Relaxed structures from a DFT study of these cases:
- P on Si's site with added H near the interface of SiO2 on Si(001)
- P on Si's site near the interface of SiO2 on Si(001)

They can include metastable forms and reference structures, such as a clean host or a free molecule. Learned potentials proposed many of the starting structures, and made any amorphous part.

A periodic cell (H7O86PSi165, charge +2), relaxed in r2SCAN:
259
Lattice="12.1738 0 0 0 12.1738 0 -0.3008 0.1299 29.8115" pbc="T T T"
O 0.985 8.338 0.014
O 5.986 6.082 0.106
Si 9.377 11.261 0.101
O 3.837 1.414 0.228
Si 2.483 8.961 0.39
Si 2.286 0.947 0.523
O 10.421 10.085 0.476
Si 4.497 5.565 0.623
Si 11.742 7.684 0.62
Si 7.127 10.593 0.624
Si 5.32 1.943 0.693
Si 11.921 3.919 0.719
Si 7.477 6.633 0.657
Si 9.574 3.292 0.88
O 9.902 0.298 1.027
Si 2.346 11.005 1.68
Si 3.541 7.352 1.834
Si 6.137 0.104 1.944
Si 1.127 2.45 1.948
Si 7.212 8.61 1.922
Si 10.917 9.441 1.919
Si 8.429 4.977 2.024
Si 12.12 5.875 1.986
Si 4.845 3.756 2.079
Si 9.68 1.404 2.213
Si 0.534 10.428 3.148
Si 4.189 11.578 3.146
Si 5.352 8.015 3.248
Si 2.946 3.142 3.307
Si 1.783 6.648 3.253
Si 9.044 9.105 3.323
Si 11.594 1.791 3.448
Si 6.675 4.296 3.417
Si 10.261 5.561 3.38
Si 7.832 0.708 3.451
Si 1.146 8.567 4.53
Si 3.557 1.235 4.58
Si 4.763 9.817 4.626
Si 10.885 3.684 4.69
Si 2.388 4.919 4.716
Si 6.027 6.181 4.665
Si 9.652 7.354 4.748
Si 8.456 10.974 4.677
Si -0.036 12.116 4.72
Si 7.23 2.507 4.816
Si 1.78 0.613 6.031
Si 5.353 1.843 6.033
Si 0.544 4.296 6.019
Si 4.226 5.533 6.041
Si 11.526 7.988 5.984
Si 2.942 9.165 5.967
Si 6.599 10.376 6.006
Si 9.101 3.105 6.117
Si 7.851 6.726 6.103
Si 10.278 11.559 6.053
Si -0.022 6.151 7.307
Si 9.661 1.23 7.405
Si 1.145 2.469 7.386
Si 4.795 3.686 7.387
Si 3.585 7.365 7.373
Si 7.2 8.569 7.403
Si 10.884 9.752 7.42
Si 2.365 10.966 7.384
Si 5.988 12.195 7.384
Si 8.515 4.928 7.501
Si 7.816 0.633 8.742
Si 2.977 3.074 8.746
Si 1.762 6.734 8.714
Si 11.489 1.819 8.765
Si 6.634 4.29 8.769
Si 5.395 7.94 8.77
Si 9.024 9.158 8.76
Si 0.532 10.39 8.756
Si 4.17 11.573 8.753
Si 10.561 5.585 8.974
H 11.78 5.917 9.923
Si 3.565 1.24 10.101
Si 7.225 2.456 10.107
Si 2.32 4.886 10.082
Si 5.94 6.083 10.136
Si 1.094 8.531 10.082
Si 4.768 9.76 10.119
Si 8.422 10.998 10.11
Si -0.071 12.2 10.147
P 10.874 3.568 10.154
Si 9.552 7.36 10.178
Si 2.921 9.12 11.443
Si 1.75 0.648 11.494
Si 5.391 1.841 11.459
Si 9.045 3.059 11.488
Si 0.53 4.243 11.467
Si 4.122 5.472 11.52
Si 7.759 6.673 11.528
Si 11.438 7.942 11.464
Si 6.591 10.389 11.468
Si 10.245 11.612 11.468
Si 9.686 1.27 12.847
Si -0.085 6.092 12.783
Si 3.509 7.331 12.847
Si 7.161 8.549 12.803
Si 10.823 9.768 12.789
Si 2.321 10.944 12.776
Si 5.986 12.216 12.837
Si 1.168 2.46 12.902
Si 4.786 3.628 12.853
Si 8.445 4.864 12.914
Si 8.975 9.192 14.137
Si 0.485 10.327 14.118
Si 4.126 11.54 14.142
Si 7.813 0.741 14.172
Si 11.488 1.894 14.239
Si 10.346 5.501 14.208
Si 1.714 6.668 14.24
Si 5.349 7.965 14.181
Si 3.036 2.998 14.295
Si 6.574 4.208 14.275
Si 9.706 7.395 15.44
Si 8.352 11.058 15.447
Si 5.968 6.147 15.489
Si 1.026 8.52 15.548
Si -0.118 12.149 15.453
Si 3.576 1.085 15.64
Si 2.494 4.879 15.604
Si 4.756 9.771 15.557
Si 10.913 3.705 15.658
Si 7.136 2.384 15.76
Si 7.931 6.585 16.672
Si 1.763 0.092 16.836
Si 2.81 9.327 16.832
Si 6.421 10.927 16.797
Si 10.257 11.43 16.752
Si 8.876 3.544 16.909
Si 0.678 4.317 16.946
Si 11.235 8.449 16.912
Si 5.521 1.049 17.016
Si 4.302 5.556 17.026
O 8.274 5.056 17.131
O 10.717 9.944 17.261
O 2.291 10.792 17.319
O 0.41 5.781 17.603
H 4.78 4.314 17.703
H 10.002 0.134 17.923
O 7.835 7.625 17.916
O 1.276 0.752 18.235
O 1.032 3.333 18.193
O 3.048 8.39 18.16
O 6.881 10.159 18.179
O 9.216 3.091 18.44
O 11.338 7.828 18.41
Si 4.137 7.285 18.672
Si 7.019 8.677 18.833
Si 11.712 6.326 18.857
O 10.374 5.442 18.962
O 5.522 8.08 18.951
Si 1.587 2.093 19.072
Si 4.603 1.353 19.227
O 3.199 2.208 19.241
Si 9.669 4.139 19.61
O 4.315 12.024 19.798
O 3.713 6.704 20.143
O 5.631 2.14 20.195
O 0.418 6.306 20.186
O 7.826 8.816 20.215
O 8.403 4.65 20.438
O 0.796 1.984 20.474
O 10.77 3.412 20.497
H 2.13 11.009 20.595
O 6.067 5.725 20.796
O 10.598 0.87 21.14
O 8.013 1.487 21.071
H 2.417 7.952 21.106
O 8.708 11.154 21.112
Si 3.46 11.392 21.059
Si 11.54 2.196 21.203
Si 4.705 6.353 21.407
Si 6.564 2.036 21.518
Si 7.269 4.934 21.532
Si 8.125 9.707 21.539
Si 9.112 0.444 21.646
Si 0.544 6.929 21.674
O 4.217 10.102 21.673
O 1.716 8.033 21.76
O 6.732 3.526 22.127
O 11.323 7.635 22.057
O 3.357 0.36 22.203
O 5.062 7.706 22.199
O 4.005 5.243 22.341
O 6.728 9.824 22.329
O 9.214 9.047 22.509
O 5.874 1.074 22.633
O 0.794 5.663 22.648
Si 5.239 9.265 22.593
O 11.774 2.655 22.733
O 7.778 5.856 22.763
Si 4.35 1.137 23.21
O 3.911 2.686 23.175
O 9.974 4.588 23.197
Si 10.401 8.242 23.222
O 9.024 0.531 23.262
Si 3.88 4.229 23.598
Si 10.995 3.521 23.859
Si 8.959 5.665 23.855
O 9.737 7.053 24.11
Si 1.081 5.299 24.188
O 11.302 9.154 24.221
O 4.98 9.435 24.191
O 2.46 4.491 24.311
O 11.296 0.249 24.46
Si 9.843 0.942 24.584
O 4.259 0.449 24.681
O 10.081 2.531 24.748
O -0.095 4.326 24.748
O 5.05 4.509 24.692
O 1.147 6.665 25.035
O 1.703 12.008 24.957
O 4.817 7.055 25.131
O 8.39 5.12 25.259
Si 5.441 8.511 25.445
O 7.068 8.498 25.597
Si 0.224 12.169 25.599
Si 3.093 0.111 25.753
Si 11.189 9.389 25.828
O 9.056 0.451 25.888
Si 4.955 5.625 25.861
O 9.594 9.442 26.091
O -0.236 10.762 26.298
Si 1.12 7.385 26.476
O 2.264 8.531 26.504
O 0.318 1.329 26.562
O 11.868 8.146 26.64
Si 8.08 9.27 26.606
O 2.92 1.409 26.723
Si 7.757 5.077 26.732
O 3.312 11.019 26.733
O 3.686 5.271 26.78
O 6.288 5.745 26.76
O 7.457 10.751 26.827
O 4.827 8.982 26.875
O 7.476 3.551 27.175
Si 3.332 9.49 27.241
Si 8.279 12.098 27.174
Si 1.565 1.945 27.436
O 1.753 3.564 27.613
O 1.387 6.225 27.603
O 7.269 1.031 27.767
Si 2.478 5.022 27.806
O 8.743 5.868 27.758
O 8.183 8.475 28.015
Si 7.3 2.518 28.389
O 9.334 11.744 28.356
Si 8.752 7.154 28.769
O 3.036 9.392 28.842
O 1.288 1.236 28.878
H -0.138 4.286 29.127
O 5.914 2.631 29.246
H 6.014 10.525 29.207
O 8.576 2.791 29.344
O 3.157 5.162 29.284
O 10.28 7.419 29.322

A periodic cell (H7O86PSi165, charge +2), relaxed in r2SCAN:
259
Lattice="12.1738 0 0 0 12.1738 0 -0.3008 0.1299 29.8115" pbc="T T T"
O 0.974 8.309 0.014
O 5.978 6.053 0.112
Si 9.373 11.232 0.097
O 3.819 1.373 0.232
Si 2.47 8.936 0.388
Si 2.265 0.917 0.527
O 10.418 10.059 0.479
Si 4.484 5.539 0.62
Si 11.731 7.656 0.62
Si 7.124 10.551 0.615
Si 5.302 1.911 0.687
Si 11.911 3.894 0.722
Si 7.47 6.605 0.659
Si 9.559 3.265 0.883
O 9.901 0.275 1.017
Si 2.326 10.966 1.695
Si 3.528 7.327 1.831
Si 6.121 0.06 1.92
Si 7.212 8.575 1.931
Si 10.907 9.411 1.923
Si 1.117 2.425 1.953
Si 8.42 4.95 2.029
Si 12.108 5.848 1.991
Si 4.823 3.725 2.072
Si 9.668 1.371 2.208
Si 4.179 11.551 3.143
Si 5.337 7.994 3.238
Si 0.516 10.391 3.166
Si 2.923 3.125 3.312
Si 1.77 6.628 3.255
Si 9.047 9.069 3.333
Si 7.811 0.665 3.425
Si 11.582 1.768 3.446
Si 6.648 4.271 3.403
Si 10.25 5.537 3.384
Si 3.547 1.205 4.576
Si 6 6.159 4.649
Si 1.129 8.524 4.565
Si 4.763 9.792 4.626
Si 10.879 3.66 4.699
Si 2.369 4.901 4.726
Si 8.45 10.941 4.674
Si -0.045 12.091 4.724
Si 7.209 2.458 4.776
Si 9.657 7.319 4.77
Si 1.767 0.598 6.031
Si 5.338 1.823 6.017
Si 0.521 4.3 6.045
Si 4.203 5.522 6.038
Si 11.521 7.939 6.043
Si 2.941 9.159 5.966
Si 6.602 10.351 6.011
Si 10.269 11.537 6.049
Si 9.057 3.06 6.07
Si 7.808 6.719 6.068
Si 9.644 1.21 7.393
Si 1.136 2.457 7.384
Si 4.78 3.661 7.376
Si 8.427 4.876 7.422
Si -0.054 6.096 7.432
Si 3.583 7.359 7.37
Si 7.215 8.543 7.419
Si 10.888 9.736 7.43
Si 2.362 10.952 7.393
Si 5.984 12.177 7.375
Si 7.81 0.61 8.735
Si 11.468 1.82 8.739
Si 2.97 3.05 8.737
Si 1.791 6.73 8.746
Si 6.591 4.267 8.757
Si 10.269 5.475 8.778
Si 5.397 7.933 8.771
Si 9.056 9.116 8.779
Si 0.532 10.388 8.766
Si 4.175 11.562 8.753
Si -0.071 0.045 10.141
Si 3.568 1.228 10.101
Si 7.213 2.439 10.098
P 10.807 3.605 10.074
Si 2.458 4.894 10.077
Si 5.996 6.089 10.136
Si 1.133 8.536 10.109
Si 4.793 9.756 10.123
Si 8.441 10.973 10.107
Si 9.657 7.274 10.168
H -0.053 5.729 10.27
Si 0.443 4.566 11.247
Si 1.731 0.709 11.498
Si 5.384 1.851 11.461
Si 9.03 3.076 11.466
Si 4.195 5.493 11.541
Si 7.815 6.688 11.515
Si 11.486 7.942 11.488
Si 2.949 9.155 11.455
Si 6.608 10.399 11.474
Si 10.246 11.637 11.461
Si 5.999 0.056 12.837
Si 9.688 1.299 12.833
Si 1.155 2.585 12.825
Si 7.184 8.553 12.8
Si 10.826 9.787 12.765
Si 2.332 10.985 12.773
Si 4.817 3.642 12.871
Si 8.461 4.877 12.916
Si -0.047 6.155 12.895
Si 3.533 7.352 12.862
Si 8.989 9.216 14.129
Si 0.488 10.35 14.092
Si 4.132 11.573 14.144
Si 7.824 0.771 14.17
Si 11.501 1.956 14.191
Si 10.348 5.519 14.23
Si 5.372 7.988 14.183
Si 3.023 3.045 14.267
Si 6.596 4.224 14.29
Si 1.756 6.704 14.295
Si 9.717 7.427 15.448
Si 8.373 11.084 15.437
Si -0.089 12.198 15.394
Si 5.989 6.17 15.496
Si 3.587 1.134 15.623
Si 2.525 4.898 15.635
Si 1.057 8.575 15.559
Si 4.778 9.802 15.555
Si 10.928 3.721 15.666
Si 7.159 2.403 15.774
Si 7.95 6.607 16.683
Si 10.287 11.483 16.718
Si 1.772 0.139 16.811
Si 2.83 9.382 16.841
Si 6.444 10.952 16.794
Si 8.898 3.562 16.919
Si 11.255 8.493 16.906
Si 5.533 1.071 17.012
Si 0.69 4.349 16.958
Si 4.33 5.581 17.045
O 8.297 5.076 17.137
O 10.768 10.005 17.236
O 2.329 10.858 17.322
O 0.395 5.819 17.591
H 4.83 4.357 17.74
H 10.051 0.197 17.886
O 7.843 7.639 17.932
O 1.24 0.808 18.19
O 1.04 3.392 18.23
O 3.064 8.437 18.166
O 6.904 10.179 18.175
O 11.341 7.873 18.407
O 9.246 3.12 18.451
Si 4.145 7.322 18.676
Si 7.03 8.7 18.839
Si 11.717 6.37 18.855
O 10.381 5.487 18.991
O 5.53 8.114 18.962
Si 1.579 2.117 19.068
Si 4.602 1.356 19.223
O 3.193 2.2 19.234
Si 9.686 4.17 19.623
O 4.326 12.025 19.798
O 3.717 6.732 20.143
O 5.62 2.151 20.196
O 0.444 6.357 20.171
O 7.832 8.834 20.224
O 8.407 4.662 20.445
O 0.793 1.985 20.471
O 10.787 3.444 20.513
H 2.138 11.006 20.579
O 6.068 5.732 20.794
O 10.587 0.891 21.131
O 8 1.486 21.064
H 2.415 7.995 21.137
O 8.718 11.159 21.131
Si 3.464 11.391 21.053
Si 11.54 2.208 21.205
Si 4.705 6.363 21.404
Si 6.555 2.041 21.516
Si 7.267 4.94 21.533
Si 9.108 0.459 21.648
Si 8.126 9.716 21.554
Si 0.547 6.944 21.675
O 4.215 10.101 21.677
O 1.724 8.039 21.805
O 6.728 3.53 22.124
O 11.317 7.64 22.051
O 3.35 0.358 22.197
O 5.069 7.708 22.207
O 4 5.247 22.328
O 6.726 9.836 22.338
O 9.204 9.042 22.527
O 5.866 1.079 22.632
O 0.779 5.662 22.636
Si 5.239 9.268 22.599
O 11.774 2.646 22.742
O 7.773 5.856 22.77
Si 4.339 1.139 23.205
O 3.899 2.686 23.163
O 9.962 4.568 23.202
Si 10.398 8.234 23.225
O 9.019 0.559 23.262
Si 3.874 4.231 23.583
Si 10.993 3.513 23.867
Si 8.954 5.654 23.859
O 9.743 7.037 24.11
Si 1.074 5.302 24.175
O 11.301 9.141 24.225
O 4.977 9.43 24.198
O 2.454 4.496 24.296
O 11.285 0.231 24.461
Si 9.84 0.94 24.591
O 4.246 0.451 24.676
O -0.098 4.331 24.746
O 5.044 4.505 24.678
O 10.094 2.524 24.772
O 1.143 6.667 25.022
O 1.694 11.993 24.957
O 4.801 7.045 25.136
O 8.383 5.108 25.261
Si 5.432 8.499 25.449
O 7.06 8.477 25.599
Si 0.215 12.152 25.599
Si 3.085 12.274 25.75
Si 11.183 9.374 25.832
O 9.047 0.439 25.887
Si 4.945 5.611 25.856
O 9.588 9.422 26.092
O -0.244 10.747 26.302
Si 1.115 7.373 26.47
O 2.259 8.518 26.505
O 0.307 1.312 26.563
O 11.862 8.132 26.643
Si 8.074 9.249 26.606
O 2.909 1.391 26.728
Si 7.744 5.056 26.731
O 3.309 11.006 26.727
O 3.678 5.242 26.773
O 6.277 5.727 26.757
O 7.451 10.731 26.823
O 4.821 8.97 26.881
O 7.459 3.53 27.172
Si 3.325 9.478 27.241
Si 8.274 12.077 27.173
Si 1.552 1.924 27.44
O 1.74 3.543 27.618
O 1.38 6.205 27.589
O 7.263 1.007 27.77
Si 2.468 5.001 27.798
O 8.731 5.842 27.761
O 8.177 8.453 28.015
Si 7.284 2.496 28.387
O 9.329 11.715 28.352
Si 8.741 7.13 28.769
O 3.022 9.381 28.842
O 1.273 1.21 28.88
H -0.147 4.26 29.13
O 5.894 2.603 29.239
H 6.025 10.453 29.195
O 8.556 2.775 29.345
O 3.146 5.146 29.276
O 10.269 7.392 29.324

A periodic cell (H7O86PSi165, charge +2), relaxed in r2SCAN:
259
Lattice="12.1738 0 0 0 12.1738 0 -0.3008 0.1299 29.8115" pbc="T T T"
O 0.978 8.325 0.008
O 5.978 6.07 0.108
Si 9.361 11.227 0.085
O 3.829 1.371 0.219
Si 2.475 8.948 0.392
Si 2.276 0.913 0.521
O 10.425 10.081 0.486
Si 4.488 5.546 0.627
Si 11.736 7.674 0.617
Si 7.118 10.547 0.614
Si 5.311 1.908 0.683
Si 11.918 3.902 0.719
Si 7.47 6.616 0.656
Si 9.57 3.28 0.882
O 9.854 0.292 0.99
Si 2.333 10.976 1.678
Si 3.534 7.339 1.819
Si 6.127 0.066 1.916
Si 1.128 2.426 1.93
Si 7.212 8.582 1.931
Si 10.913 9.419 1.921
Si 8.421 4.964 2.025
Si 12.114 5.862 1.967
Si 4.847 3.727 2.054
Si 9.656 1.377 2.193
Si 4.185 11.551 3.14
Si 1.768 6.644 3.24
Si 5.338 8.003 3.244
Si 0.522 10.405 3.159
Si 2.944 3.115 3.287
Si 9.046 9.093 3.333
Si 7.811 0.679 3.432
Si 11.593 1.738 3.408
Si 6.656 4.28 3.408
Si 10.258 5.563 3.365
Si 1.146 8.544 4.545
Si 3.557 1.208 4.563
Si 10.826 3.636 4.623
Si 6.005 6.171 4.647
Si 4.764 9.799 4.628
Si 2.433 4.927 4.674
Si 8.445 10.961 4.68
Si -0.044 12.093 4.724
Si 7.204 2.474 4.784
Si 9.642 7.332 4.758
Si 0.623 4.002 5.804
Si 1.796 0.551 6.016
Si 5.338 1.823 6.024
Si 11.498 8.028 5.997
Si 2.945 9.149 5.974
Si 6.599 10.365 6.019
Si 9.062 3.064 6.083
Si 4.223 5.52 6.059
Si 7.806 6.739 6.078
Si 10.265 11.572 6.057
H 0.133 5.049 6.9
Si 9.653 1.239 7.418
Si 1.178 2.382 7.395
Si 4.79 3.664 7.385
Si 8.422 4.889 7.422
Si 3.584 7.358 7.378
Si 7.201 8.56 7.423
Si 10.868 9.784 7.446
Si 2.375 10.939 7.4
Si 5.986 12.187 7.386
Si 12.019 6.418 7.624
Si 2.974 3.081 8.75
Si 7.816 0.624 8.75
Si 11.483 1.868 8.763
Si 6.595 4.273 8.777
Si 10.202 5.534 8.841
Si 1.806 6.781 8.816
Si 5.389 7.943 8.788
Si 9.035 9.139 8.788
Si 0.529 10.421 8.769
Si 4.179 11.573 8.765
Si 3.576 1.25 10.11
Si 7.244 2.458 10.115
P 10.898 3.699 10.131
Si 2.353 4.892 10.12
Si 1.117 8.599 10.146
Si 4.785 9.771 10.14
Si 8.433 10.992 10.127
Si -0.072 0.074 10.16
Si 5.965 6.092 10.151
Si 9.597 7.33 10.219
Si 1.762 0.668 11.507
Si 5.405 1.855 11.472
Si 9.066 3.105 11.489
Si 0.553 4.285 11.5
Si 4.149 5.492 11.549
Si 11.472 7.944 11.496
Si 2.956 9.156 11.484
Si 6.606 10.4 11.489
Si 10.256 11.625 11.479
Si 7.768 6.689 11.559
Si 9.7 1.298 12.845
Si -0.059 6.113 12.837
Si 7.169 8.565 12.834
Si 10.826 9.779 12.809
Si 2.333 10.973 12.808
Si 5.995 0.056 12.852
Si 1.173 2.475 12.915
Si 4.804 3.64 12.873
Si 8.45 4.882 12.943
Si 3.523 7.352 12.882
Si 0.498 10.333 14.125
Si 7.826 0.768 14.176
Si 10.348 5.517 14.227
Si 5.359 7.984 14.205
Si 8.982 9.207 14.154
Si 4.142 11.563 14.165
Si 11.494 1.909 14.251
Si 3.045 3.021 14.309
Si 6.578 4.223 14.302
Si 1.733 6.69 14.274
Si 5.977 6.166 15.516
Si 9.715 7.412 15.468
Si 8.369 11.086 15.458
Si -0.104 12.16 15.454
Si 2.507 4.894 15.631
Si 1.042 8.544 15.583
Si 4.768 9.792 15.585
Si 3.586 1.108 15.656
Si 10.923 3.72 15.672
Si 7.149 2.397 15.777
Si 7.94 6.596 16.685
Si 1.771 0.111 16.843
Si 2.823 9.352 16.849
Si 6.44 10.942 16.805
Si 10.273 11.45 16.759
Si 8.889 3.556 16.923
Si 11.247 8.467 16.923
Si 5.535 1.062 17.029
Si 0.686 4.334 16.962
Si 4.309 5.571 17.047
O 8.286 5.066 17.147
O 10.727 9.965 17.273
O 2.305 10.82 17.34
O 0.409 5.801 17.607
H 4.794 4.334 17.728
H 10.027 0.162 17.925
O 7.846 7.634 17.933
O 1.261 0.779 18.23
O 1.038 3.36 18.219
O 3.055 8.413 18.18
O 6.903 10.17 18.186
O 11.345 7.849 18.425
O 9.239 3.102 18.451
Si 4.142 7.306 18.686
Si 7.029 8.688 18.843
Si 11.72 6.347 18.866
O 10.386 5.46 18.984
O 5.53 8.097 18.96
Si 1.587 2.106 19.082
Si 4.607 1.359 19.236
O 3.2 2.207 19.247
Si 9.682 4.152 19.623
O 4.325 12.027 19.805
O 5.626 2.15 20.209
O 0.438 6.325 20.188
O 3.719 6.718 20.155
O 7.828 8.821 20.23
O 8.407 4.654 20.445
O 0.8 1.989 20.485
O 10.78 3.426 20.517
H 2.139 11.004 20.592
O 6.069 5.722 20.802
O 10.597 0.878 21.139
O 8.009 1.483 21.069
H 2.418 7.973 21.13
O 8.717 11.154 21.125
Si 3.468 11.389 21.061
Si 11.543 2.201 21.213
Si 4.71 6.356 21.415
Si 6.565 2.038 21.527
Si 7.273 4.935 21.538
Si 9.114 0.45 21.648
Si 8.129 9.71 21.554
Si 0.549 6.932 21.683
O 4.223 10.098 21.677
O 1.724 8.031 21.794
O 6.741 3.526 22.137
O 11.323 7.634 22.059
O 3.359 0.354 22.206
O 5.075 7.705 22.21
O 4.006 5.244 22.345
O 6.732 9.831 22.345
O 9.213 9.044 22.525
O 5.876 1.075 22.642
Si 5.244 9.264 22.601
O 11.775 2.647 22.748
O 0.787 5.658 22.651
O 7.781 5.858 22.768
Si 4.349 1.135 23.213
O 3.908 2.683 23.173
O 9.97 4.575 23.208
Si 10.403 8.236 23.228
O 9.023 0.546 23.262
Si 3.878 4.226 23.598
Si 10.995 3.515 23.872
Si 8.959 5.659 23.862
O 9.745 7.043 24.116
Si 1.079 5.296 24.19
O 11.305 9.145 24.227
O 4.976 9.429 24.199
O 2.458 4.488 24.311
O 11.292 0.236 24.46
Si 9.844 0.938 24.588
O 4.255 0.447 24.684
O 5.046 4.5 24.694
O 10.089 2.524 24.768
O -0.096 4.326 24.758
O 1.147 6.663 25.036
O 1.699 11.994 24.961
O 4.804 7.044 25.138
O 8.384 5.115 25.263
Si 5.434 8.499 25.45
O 7.062 8.476 25.597
Si 0.22 12.156 25.6
Si 11.185 9.378 25.834
Si 3.09 12.275 25.755
O 9.052 0.438 25.884
Si 4.947 5.613 25.866
O 9.589 9.426 26.091
O -0.242 10.752 26.304
Si 1.117 7.375 26.48
O 2.261 8.521 26.513
O 0.311 1.318 26.562
O 11.864 8.136 26.647
Si 8.073 9.254 26.602
O 2.914 1.397 26.728
Si 7.748 5.063 26.734
O 3.313 11.009 26.734
O 3.679 5.251 26.783
O 6.279 5.732 26.766
O 7.445 10.735 26.812
O 4.824 8.97 26.882
O 7.465 3.534 27.169
Si 3.33 9.481 27.247
Si 8.275 12.076 27.166
Si 1.557 1.928 27.44
O 1.743 3.547 27.623
O 1.38 6.21 27.602
O 7.278 1.012 27.775
Si 2.469 5.005 27.808
O 8.734 5.851 27.764
O 8.176 8.463 28.014
O 9.329 11.697 28.34
Si 7.294 2.503 28.386
Si 8.743 7.142 28.769
O 3.033 9.386 28.847
O 1.277 1.208 28.877
H -0.152 4.273 29.125
O 5.905 2.606 29.239
H 6.006 10.45 29.202
O 8.565 2.798 29.343
O 3.147 5.148 29.286
O 10.269 7.409 29.324
